When a 2D form of TiSn₂S₃Se₃ is calculated with GGA-PBEsol, the mean distance to the nearest neighbour is 2.518 Å, the height between the outermost atoms is 2.964 Å, the lattice constant a is 6.350 Å, the mean distance from Ti to its 6 nearest neighbours is 2.524 Å and the mean distance from Sn to its 6 nearest neighbours is 2.637 Å.

We ran PET-OMat-S (machine-learned potential) on V2FePd (P4/mmm) and found that its lowest optical phonon at the zone centre (negative if imaginary) is 102.7 cm⁻¹.

We ran SevenNet-l3i5 (machine-learned potential) on a neutral Al-on-Ga antisite in Ga2Al3 (Immm) (35-atom cell, Al-rich) (remark: doubtful: it relaxed to a cell whose proportions differ from the given one's by over 8%) and found that its formation energy is 0.03 eV.

When a sheet of LaOI (P4/nmm) (1 layer) is calculated with SevenNet-l3i5+D3(BJ) (machine-learned potential), the cleavage energy is 0.29 J/m².

When a 2D form of InGaSeTe (R3m) (1 monolayer) is calculated with PBE+D3(BJ) (remark: doubtful), the ionization energy is 4.89 eV.

Experiment gives GaAs (F-43m) a = 5.65 Å (zincblende, 298 K) and a density of 5.32 g/cm³ (cubic, 298 K). When zinc blende gallium arsenide is calculated with GGA-PBE, the lattice constant a is 5.748 Å, the density is 5.059 g/cm³, the mean distance to the nearest neighbour is 2.489 Å and the shortest distance between two atoms is 2.489 Å.

When the (11-20) surface of WSiC2 (P3m1) (6.2 Å film) is calculated with PET-OMat-S (machine-learned potential), the surface energy is 1.83 J/m².

We ran GGA-PBEsol on the (010) face of FeB-type hafnium monosilicide (thickness t = 3.8 Å) and found that its mean distance to the nearest neighbour is 2.561 Å, its distance between the film's outermost nuclei is 2.145 Å and its shortest distance between two atoms is 2.437 Å.

We ran HSE06 on the (112̄0) face of Na₃ClI₂ (P3̄m1) (thickness t = 6.6 Å) and found that its theoretical smallest direct gap is 4.080 eV.

When FePd (iron palladium) (R3̄m) is calculated with GGA-PBE, the lattice constant a is 2.718 Å, the lattice constant c is 13.06 Å, the density is 9.677 g/cm³, the mean distance to the nearest neighbour is 2.683 Å and the shortest distance between two atoms is 2.683 Å.

We ran optB86b-vdW on the W_Zr defect in ordered Zr₀.₅Ti₀.₅N (P3m1) (sublattice concentration 1/9) and found that its density of states within about 0.4 eV of the Fermi level is 0.338 states/eV per atom.

When In₂ScAlO₆ (R3) is calculated with GGA-PBEsol, the volume is 11.3 Å³ per atom.

We ran GGA-PBE on WMoGeSi₃ (P2₁/m) and found that its lattice constant a is 4.605 Å, its lattice constant b is 4.602 Å and its lattice constant c is 7.975 Å.

When AlBP₂ (Pmc2₁) is calculated with SCAN, the electron effective mass is 0.36 electron masses.

We ran PET-OMAD-S (machine-learned potential) on the V_C⁰ defect (next to 2 Hf, 1 Nb and 3 Ti) in Hf₂NbTi₃C₆ (C2/m) (24-atom cell, μi = μi(pure element)) and found that its formation energy is 1.17 eV.

Experimentally, bulk In0.5Ga0.5As (alloy, F-43m) has a band gap of 0.81 eV. When the (112̄0) face of CuPt-type In₀.₅Ga₀.₅As (thickness t = 12.5 Å) is calculated with HSE06, the theoretical band gap is 1.40 eV.

When BaSrSnTiO₆ (F4̄3m) is calculated with RPBE, the volume is 13.8 Å³ per atom.

We ran PBE+D3(BJ) on the V_S⁰ defect (site 3 of 3) in TaMoS₃Se (P3m1) (24-atom simulation cell) and found that its density of states within about 0.4 eV of the Fermi level is 0.236 states/eV per atom.

We ran optB88-vdW on the V_Nb⁰ defect (6-fold site) in ordered NbS₁.₅Te₀.₅ (P3m1) (24-atom simulation cell) and found that its density of states within about 0.4 eV of the Fermi level is 0.722 states/eV per atom.

When BaSr₂Hg₃ (P3̄m1) is calculated with GGA-PBEsol, the formation energy is -0.58 eV per atom.

When the Pb_Al defect in InAlO₃ (R32) (sublattice concentration 1/8) is calculated with GGA-PBE, the net spin moment of the cell is 0.926 μB and the largest spin moment on one atom is 0.211 μB.

We ran GGA-PBEsol on the (100) face of CrAs (chromium arsenide) (Pnma) (thickness t = 8.4 Å) (remark: doubtful: the cells may differ in a second way, such as a distortion that only some of them made, so their differences needn't come from the stated change) and found that its mean distance to the nearest neighbour is 2.429 Å, its distance between the film's outermost nuclei is 8.772 Å and its shortest distance between two atoms is 2.373 Å.

We ran GGA-PBEsol on the N_O defect in Li₈HfO₆ (R3̄) (16.7% N doping) and found that its net spin moment of the cell is 1 μB and its largest spin moment on one atom is 0.502 μB.

We ran LDA on Ga₃PAs₂ (Imm2) and found that its volume is 21.3 Å³ per atom.